{"compound": "half-Heusler MgNiSb", "space_group": "F-43m", "method": "r²SCAN", "ρ(300 K) for 8 nm × 8 nm wire from r2SCAN [μΩ-cm]": 19.4}
{"compound": "Zr₄BN₃", "space_group": "#221", "method": "r²SCAN", "ρ(300 K) for 8 nm × 8 nm wire from r2SCAN [μΩ-cm]": 35.5}
{"compound": "BaNiSn₂Sb", "space_group": "#107", "method": "r²SCAN", "ρ(300 K) for 8 nm × 8 nm wire from r2SCAN [μΩ-cm]": 32.5}
{"compound": "half-Heusler MgCuSb", "method": "r²SCAN", "ρ(300 K) for 8 nm × 8 nm wire from r2SCAN [μΩ-cm]": 80.0}
{"compound": "Th2Ag", "space_group": "I4/mcm", "method": "r²SCAN", "ρ(300 K) for 8 nm × 8 nm wire from r2SCAN [μΩ-cm]": 46.8}
{"compound": "scandium monosulfide", "space_group": "#194", "method": "r²SCAN", "ρ(300 K) for 8 nm × 8 nm wire from r2SCAN [μΩ-cm]": 56.9}
{"compound": "ScCuBe₄", "space_group": "#65", "method": "r²SCAN", "ρ(300 K) for 8 nm × 8 nm wire from r2SCAN [μΩ-cm]": 16.4}
{"compound": "CaPdSn₂", "space_group": "#63", "method": "r²SCAN", "ρ(300 K) for 8 nm × 8 nm wire from r2SCAN [μΩ-cm]": 29.7}
{"compound": "SrH", "space_group": "P4/nmm", "method": "r²SCAN", "ρ(300 K) for 8 nm × 8 nm wire from r2SCAN [μΩ-cm]": 20.3}
{"compound": "Li2LaIn", "space_group": "Fm-3m", "method": "r²SCAN", "ρ(300 K) for 8 nm × 8 nm wire from r2SCAN [μΩ-cm]": 132.4}
{"compound": "lanthanum diiodide", "space_group": "#139", "method": "r²SCAN", "ρ(300 K) for 8 nm × 8 nm wire from r2SCAN [μΩ-cm]": 59.4}
{"compound": "CaNi₂Zn₃", "space_group": "#191", "method": "r²SCAN", "ρ(300 K) for 8 nm × 8 nm wire from r2SCAN [μΩ-cm]": 13.2}
{"compound": "AcCuSb₂", "space_group": "#129", "method": "r²SCAN", "ρ(300 K) for 8 nm × 8 nm wire from r2SCAN [μΩ-cm]": 66.8}
{"compound": "CaNi2Si", "space_group": "P63/mmc", "method": "r²SCAN", "ρ(300 K) for 8 nm × 8 nm wire from r2SCAN [μΩ-cm]": 15.0}
{"compound": "ThSbTe", "space_group": "P4/nmm", "method": "r²SCAN", "ρ(300 K) for 8 nm × 8 nm wire from r2SCAN [μΩ-cm]": 42.1}
{"compound": "YRhH", "space_group": "#123", "method": "r²SCAN", "ρ(300 K) for 8 nm × 8 nm wire from r2SCAN [μΩ-cm]": 8.3}